Calculations on ZnSnBaSb2 in Cmc21, no. 36 with HSE06 yield a lowest optical phonon at the zone centre (negative if imaginary) of 43.30 cm⁻¹.
Calculations on Ga3La2Sc in P4/mmm, no. 123 with PET-OMat-S (machine-learned potential) yield a lowest optical phonon at the zone centre (negative if imaginary) of 65.05 cm⁻¹.
Calculations on Cd2ZnSe3 in P3m1, no. 156 (uniaxially strained by -3% along [0001]) with PBEsol (remark: without LO-TO splitting) yield a highest zone-center phonon frequency of 233 cm-1.
With GAM, we obtain for In2AlCo4Ge in Pmmm, no. 47 ((001) biaxial strain, ε∥ = +4.5%, ε⊥ = 0) a net magnetic moment of 0.40 μB/atom.